First-principles data

Compound, Symmetry, Case, Method, Remark, Result
strontium titanium oxide (SrTiO3), "R3m, rhombohedral", "neutral Ti vacancy defect (Vac_Ti), 35-atom cell", DFT-LDA, -, largest on-site spin moment 0.378 μB
hexagonal tungsten carbide, -, "neutral C vacancy defect (Vac_C), under -3% of biaxial strain in the (0001) plane, 36-atom cell", DFT (PBE), doubtful, density of electronic states g(E) within roughly 0.4 eV on either side of the Fermi level 0.195 states/eV per atom
Al2Ru4NbTi, "R-3m, rhombohedral", "Zn atom occupying an Al lattice site (Zn_Al), 12.5% Zn", DFT-LDA, doubtful, density of electronic states g(E) within roughly 0.4 eV on either side of the Fermi level 0.516 states/eV per atom
Nowotny–Juza MgLiAs(110) slab, -, 4.4 Å film, r2SCAN meta-GGA, -, mean nearest-neighbor separation 2.572 Å; distance between the top and bottom atomic planes of the slab 2.380 Å; shortest interatomic contact 2.539 Å